First-principles data

Within DFT (r2SCAN), trigonal La$_{2}$Ag$_{2}$GeSi (P3m1) is found to have an imaginary part of the interband dielectric function at 0.5 eV of 3.3, an imaginary part of the interband dielectric function at 0.75 eV of 4.7, an imaginary part of the interband dielectric function at 1 eV of 16, an imaginary part of the interband dielectric function at 1.25 eV of 36, an imaginary part of the interband dielectric function at 1.5 eV of 35 and an imaginary part of the interband dielectric function at 2 eV of 17.
orthorhombic yttrium antimonide (YSb$_{3}$) (Pmm2) was studied in r²SCAN+rVV10, where its imaginary part of the interband dielectric function at 3 eV equals 15 and its imaginary part of the interband dielectric function at 5 eV equals 8.8.